Calculated properties

PBE gives PF4Br in P4/nmm a formation energy of -1.89 eV per atom.
r2SCAN gives AlLuO₃ in No. 11 a formation energy of -3.54 eV per atom.
PBEsol gives SnGeSi₂O₈ in No. 6 a formation energy of -2.16 eV per atom.
r2SCAN gives Pb₂SSe in No. 31 (remark: doubtful: it includes the strain energy of another functional's geometry) a formation energy of -0.67 eV per atom.
PBEsol gives Ba2AlTaO6 in P4/mmm (remark: doubtful: it includes the strain energy of another functional's geometry) a formation energy of -3.03 eV per atom.
PBEsol predicts that PbSi₃Ge₄ in No. 38 (remark: doubtful: it includes the strain energy of another functional's geometry) has a formation energy of 0.16 eV per atom.
WC gives cubic perovskite CsMgF₃ a formation energy of -3.20 eV per atom.
MACE-MPA-0 (machine-learned potential) predicts that Al₄As₃Sb in No. 8 has a formation energy of -0.38 eV per atom.
PBE predicts that Zr₂N₂O in No. 12 (remark: doubtful: it includes the strain energy of another functional's geometry) has a formation energy of -2.26 eV per atom.
PBE gives Zr₂CoAsP in No. 194 a formation energy of -1.05 eV per atom.
SevenNet-l3i5 (machine-learned potential) predicts that Hf3ZrN2 in Imma has a formation energy of -1.27 eV per atom.
r2SCAN gives NbWSi₄ in No. 65 a formation energy of -0.37 eV per atom.